Computed values

Compound  Case  Method  Remark  Result
amorphous InGaZnO₄ with a low mass density of 5.53 g cm⁻³  O atom (neighbours Zn at 1.85 Å (which has 4 O), In at 2.11 Å (4 O), In at 2.15 Å (6 O); 2.87 Å from the defect) at an O vacancy (charge +1; the missing O was bonded to 2 In and 1 Ga; nearest metals In at 1.9 Å, In at 2.2 Å, Ga at 2.9 Å, Ga at 3.2 Å and Zn at 3.2 Å)  HSE06 on r2SCAN geometries  a learned potential made the glass; this form is never the stable one in HSE06  integrated s spin density within the atom's PAW sphere 0.007 electrons; l = 1 projected spin population in the atom's PAW augmentation sphere 0.063 electrons
amorphous Ga₂O₃  Ga atom (neighbours O at 1.82, 1.84, 1.89 and 1.91 Å; H at 1.79 Å; nearest metal Ga at 3.05 Å; 1.79 Å from the defect) at interstitial H (charge 0; as H on metal; nearest metals Ga at 1.8 Å, Ga at 2.5 Å, Ga at 2.5 Å, Ga at 2.8 Å and Ga at 3.0 Å)  LAK on r2SCAN geometries  a learned potential made the glass; this form is never the stable one in HSE06  integrated s spin density within the atom's PAW sphere -0.011 electrons; l = 1 projected spin population in the atom's PAW augmentation sphere -0.003 electrons; d contribution to the atomic spin moment inside the PAW sphere 0.025 electrons
amorphous In-Ga-Zn oxide (In:Ga:Zn = 2:1:2)  O atom (neighbours Ga at 1.92 Å (which has 4 O), In at 2.11 Å (5 O), In at 2.21 Å (4 O); 3.25 Å from the defect) at an O vacancy (charge +1; the missing O was bonded to 3 In and 1 Zn; nearest metals In at 2.0 Å, Zn at 2.1 Å, In at 2.2 Å, In at 2.6 Å and Zn at 3.6 Å)  r2SCAN meta-GGA  a learned potential made the glass; this form is never the stable one in HSE06  integrated s spin density within the atom's PAW sphere 0.004 electrons; l = 1 projected spin population in the atom's PAW augmentation sphere 0.036 electrons
amorphous In-Ga-Zn oxide (In:Ga:Zn = 3:1:1)  In atom (neighbours O at 2.11, 2.16, 2.25, 2.26, 2.35 and 2.36 Å; nearest metal In at 3.04 Å; 4.06 Å from the defect) at an O vacancy (charge +1; the missing O was bonded to 3 In; nearest metals In at 2.1 Å, In at 2.1 Å, In at 2.1 Å, Ga at 3.5 Å and In at 3.8 Å)  HSE06 on r2SCAN geometries  a learned potential made the glass; this form is never the stable one in HSE06  integrated s spin density within the atom's PAW sphere 0.003 electrons; l = 1 projected spin population in the atom's PAW augmentation sphere 0.001 electrons; d contribution to the atomic spin moment inside the PAW sphere 0.000 electrons
amorphous In-Ga-Zn oxide (In:Ga:Zn = 1:3:6)  O atom (neighbours Ga at 1.85 Å (which has 4 O), Zn at 2.02 Å (4 O), In at 2.23 Å (5 O); 2.41 Å from the defect) at an O vacancy (charge +1; the missing O was bonded to 1 In, 2 Ga and 1 Zn; nearest metals Ga at 1.7 Å, Zn at 1.9 Å, In at 2.5 Å, Ga at 2.7 Å and Ga at 3.0 Å)  HSE06 on r2SCAN geometries  a learned potential made the glass; it may ionize in a larger cell; this form is never the stable one in HSE06  integrated s spin density within the atom's PAW sphere 0.007 electrons; l = 1 projected spin population in the atom's PAW augmentation sphere 0.016 electrons
a-In-Zn-O (cation ratio In:Zn = 1:3)  In atom (neighbours O at 2.03, 2.10, 2.13, 2.21 and 2.32 Å; nearest metal Zn at 2.90 Å; 2.37 Å from the defect) at an O vacancy (charge +1; the missing O was bonded to 1 In and 3 Zn; nearest metals Zn at 2.0 Å, Zn at 2.2 Å, In at 2.4 Å, Zn at 2.8 Å and Zn at 3.4 Å)  r2SCAN meta-GGA  a learned potential made the glass; it may ionize in a larger cell; this form is never the stable one in HSE06  integrated s spin density within the atom's PAW sphere 0.004 electrons; l = 1 projected spin population in the atom's PAW augmentation sphere 0.003 electrons; d contribution to the atomic spin moment inside the PAW sphere 0.003 electrons
amorphous oxide with a metal composition of In:Ga:Zn = 1:3:2  O atom (neighbours Ga at 1.87 Å (which has 4 O), Ga at 1.95 Å (5 O), In at 2.25 Å (5 O); H at 2.21 Å; 2.21 Å from the defect) at interstitial H (charge 0; as H on metal; nearest metals Zn at 1.9 Å, In at 2.2 Å, Ga at 2.2 Å, Ga at 3.1 Å and Ga at 3.3 Å)  LAK on r2SCAN geometries  a learned potential made the glass; the structure isn't a minimum in HSE06; this form is never the stable one in HSE06  integrated s spin density within the atom's PAW sphere 0.006 electrons; l = 1 projected spin population in the atom's PAW augmentation sphere 0.126 electrons
a-Ga-Zn-O (cation ratio Ga:Zn = 5:1)  O atom (neighbours Ga at 1.81 Å (which has 4 O), Ga at 1.90 Å (3 O), Ga at 1.97 Å (5 O); 3.77 Å from the defect) at an O vacancy holding one H (charge 0; as H on metal; the missing O was bonded to 3 Ga; nearest metals Ga at 1.8 Å, Ga at 1.9 Å, Ga at 2.8 Å, Ga at 2.9 Å and Zn at 3.4 Å)  r2SCAN meta-GGA  a learned potential made the glass; the structure isn't a minimum in HSE06; this form is never the stable one in HSE06  integrated s spin density within the atom's PAW sphere 0.009 electrons; l = 1 projected spin population in the atom's PAW augmentation sphere 0.080 electrons
amorphous In-Ga-Zn oxide (In:Ga:Zn = 1:1:2)  Ga atom (neighbours O at 1.80, 1.85 and 1.87 Å; nearest metal Zn at 2.79 Å; 1.86 Å from the defect) with the most spin in its sphere at an O vacancy (charge +1; the missing O was bonded to 2 In, 1 Ga and 1 Zn; nearest metals Ga at 1.9 Å, In at 2.1 Å, Zn at 2.5 Å, In at 2.7 Å and Ga at 3.0 Å)  r2SCAN meta-GGA  a learned potential made the glass; this form is never the stable one in HSE06  integrated s spin density within the atom's PAW sphere 0.054 electrons; l = 1 projected spin population in the atom's PAW augmentation sphere 0.069 electrons; d contribution to the atomic spin moment inside the PAW sphere 0.009 electrons
amorphous oxide with a metal composition of In:Ga:Zn = 5:1:6  Zn atom (neighbours O at 1.93, 1.94, 2.05 and 2.38 Å; nearest metal In at 3.01 Å; 1.83 Å from the defect) at an O vacancy (charge +1; the missing O was bonded to 1 In and 3 Zn; nearest metals Zn at 1.8 Å, In at 2.0 Å, Zn at 2.5 Å, Zn at 2.8 Å and Zn at 3.7 Å)  LAK on r2SCAN geometries  a learned potential made the glass; it may ionize in a larger cell; this form is never the stable one in HSE06  integrated s spin density within the atom's PAW sphere 0.019 electrons; l = 1 projected spin population in the atom's PAW augmentation sphere 0.028 electrons; d contribution to the atomic spin moment inside the PAW sphere 0.013 electrons
amorphous oxide with a metal composition of In:Ga:Zn = 1:4:1  Ga atom (neighbours O at 1.83, 1.84, 1.88 and 1.92 Å; nearest metal Ga at 3.10 Å; 4.45 Å from the defect) at an O vacancy holding one H (charge 0; as H on metal; the missing O was bonded to 2 Ga and 1 Zn; nearest metals Ga at 1.8 Å, Ga at 2.0 Å, Zn at 2.1 Å, Ga at 2.9 Å and Ga at 3.6 Å)  r2SCAN meta-GGA  a learned potential made the glass; it may ionize in a larger cell; this form is never the stable one in HSE06  integrated s spin density within the atom's PAW sphere 0.010 electrons; l = 1 projected spin population in the atom's PAW augmentation sphere 0.006 electrons; d contribution to the atomic spin moment inside the PAW sphere 0.001 electrons
amorphous oxide with a metal composition of In:Ga:Zn = 2:3:1  O atom (neighbours Ga at 1.84 Å (which has 5 O), Zn at 2.00 Å (5 O), In at 2.20 Å (5 O), In at 2.20 Å (6 O); 2.96 Å from the defect) at an O vacancy (charge +1; the missing O was bonded to 2 In and 2 Ga; nearest metals In at 2.0 Å, In at 2.4 Å, Ga at 2.4 Å, Ga at 2.7 Å and Zn at 3.1 Å)  LAK on r2SCAN geometries  a learned potential made the glass; it may ionize in a larger cell; this form is never the stable one in HSE06  integrated s spin density within the atom's PAW sphere 0.006 electrons; l = 1 projected spin population in the atom's PAW augmentation sphere 0.038 electrons
amorphous oxide with a metal composition of In:Ga:Zn = 2:1:1  In atom (neighbours O at 2.06, 2.07, 2.08, 2.13 and 2.50 Å; nearest metal Ga at 3.11 Å; 2.34 Å from the defect) at an O vacancy (charge +1; the missing O was bonded to 3 In and 1 Zn; nearest metals In at 2.0 Å, Zn at 2.1 Å, In at 2.3 Å, In at 2.3 Å and In at 3.7 Å)  LAK on r2SCAN geometries  a learned potential made the glass; it may ionize in a larger cell; this form is never the stable one in HSE06  integrated s spin density within the atom's PAW sphere 0.009 electrons; l = 1 projected spin population in the atom's PAW augmentation sphere 0.005 electrons; d contribution to the atomic spin moment inside the PAW sphere 0.004 electrons
amorphous In-Ga-Zn oxide (In:Ga:Zn = 4:1:1)  O atom (neighbours Ga at 1.87 Å (which has 3 O), Zn at 2.00 Å (4 O), Ga at 2.03 Å (5 O), In at 2.25 Å (5 O); 2.85 Å from the defect) at an O vacancy (charge +1; the missing O was bonded to 1 In, 1 Ga and 2 Zn; nearest metals Ga at 1.8 Å, In at 2.3 Å, Zn at 2.3 Å, Zn at 2.5 Å and Zn at 3.4 Å)  LAK on r2SCAN geometries  a learned potential made the glass; it may ionize in a larger cell; this form is never the stable one in HSE06  integrated s spin density within the atom's PAW sphere 0.005 electrons; l = 1 projected spin population in the atom's PAW augmentation sphere 0.050 electrons
amorphous oxide with a metal composition of In:Ga:Zn = 1:2:1  Ga atom (neighbours O at 1.89, 1.91, 1.91, 1.93 and 2.08 Å; nearest metal Ga at 2.81 Å; 4.93 Å from the defect) at an O vacancy (charge +1; the missing O was bonded to 1 In, 1 Ga and 1 Zn; nearest metals Ga at 1.9 Å, Zn at 2.3 Å, In at 2.5 Å, Ga at 3.2 Å and Zn at 3.2 Å)  LAK on r2SCAN geometries  a learned potential made the glass; this form is never the stable one in HSE06  integrated s spin density within the atom's PAW sphere 0.005 electrons; l = 1 projected spin population in the atom's PAW augmentation sphere 0.004 electrons; d contribution to the atomic spin moment inside the PAW sphere 0.001 electrons
a-In-Zn-O (cation ratio In:Zn = 1:2)  H atom (neighbours Zn at 1.76 Å (which has 4 O), Zn at 1.78 Å (3 O); nearest O at 2.35 and 2.64 Å) with the most spin in its sphere at interstitial H (charge 0; as H on metal; nearest metals Zn at 1.8 Å, Zn at 1.8 Å, In at 3.0 Å, In at 3.1 Å and Zn at 3.2 Å)  r2SCAN meta-GGA  a learned potential made the glass; the structure isn't a minimum in HSE06; this form is never the stable one in HSE06  integrated s spin density within the atom's PAW sphere 0.172 electrons